Simulation summary

r2SCAN+rVV10 gives H2O2 adsorbed on Si(100)-(2×1), with one H on each dimer atom (coverage 0.85 per nm², intact) (remark: at best metastable, as a reacted form is lower in r2SCAN+rVV10) a minimum non-bonding H···H separation, adsorbate to surface of 1.82 angstrom, a largest Δr(O–H) upon adsorption of 0.006 angstrom and a largest adsorption-induced change in O-O bond length of -0.002 angstrom.
r2SCAN+rVV10 predicts that Ti(NMe2)4 adsorbed on β-Si3N4(0001) with 6.0 F and 6.0 NH per nm² (coverage 0.67 per nm², intact) has a minimum non-bonding H···H separation, adsorbate to surface of 2.08 angstrom and a largest Δr(Ti–N) upon adsorption of 0.021 angstrom.
r2SCAN+rVV10 predicts that SiMe3F adsorbed on TiN(111), with a full layer of NH in the places of the next N (coverage 1.08 per nm², intact) (remark: an idealized termination) has a minimum non-bonding H···H separation, adsorbate to surface of 2.10 angstrom.
r2SCAN+rVV10 predicts that SiH3(NiPr2) adsorbed on NH2/NH3-terminated AlN(0001), 3 NH2 and 1 NH3 per 4 top Al atoms (coverage 1.00 per nm², intact) (remark: the slab has an unscreened polarization field) has a minimum non-bonding H···H separation, adsorbate to surface of 2.25 angstrom.
r2SCAN+rVV10 gives (benzene)(1,3-cyclohexadiene)ruthenium adsorbed on diamond(100)-(2×1), with one H on each dimer atom (coverage 0.99 per nm², intact) a minimum non-bonding H···H separation, adsorbate to surface of 2.12 angstrom and a largest Δr(Ru–C) upon adsorption of 0.014 angstrom.
r2SCAN+rVV10 predicts that Mo(NtBu)2(NMe2)2 adsorbed on α-cristobalite SiO2(101) with 2.4 OSiMe3 and 2.4 OH per nm² (coverage 0.61 per nm², intact) (remark: one of several forms of this termination) has a minimum non-bonding H···H separation, adsorbate to surface of 2.18 angstrom.
r2SCAN+rVV10 predicts that Si5H12 adsorbed on hydroxylated α-Al2O3(0001), with 15.3 bridging OH per nm² (coverage 0.73 per nm², intact) has a minimum non-bonding H···H separation, adsorbate to surface of 1.92 angstrom and a largest adsorption-induced change in Si-Si bond length of 0.013 angstrom.
r2SCAN+rVV10 predicts that H2O adsorbed on 4H-SiC(000-1), with one H on each top C atom (coverage 1.02 per nm², intact) has a minimum non-bonding H···H separation, adsorbate to surface of 2.10 angstrom and a largest Δr(O–H) upon adsorption of 0.003 angstrom.